Calculated properties

gas-phase HBr activation by Ru(CH$_2$CHCHCH$_2$)(CO)$_2$ through oxidative addition to yield RuH(CH$_2$CHCHCH$_2$)Br(CO)$_2$ was studied in ωB97X-D3(BJ) (remark: a species has a lower, rearranged form), where its Hirshfeld partial charge on Ru in the reaction product equals 0.28 e.

the gas-phase oxidative addition Ru(C2H5)Cp(CO) + HBr → RuH(C2H5)CpBr(CO) was studied in ωB97X-D3(BJ) (remark: a species has a lower, rearranged form), where its Hirshfeld partial charge on Ru in the reaction product equals 0.36 e.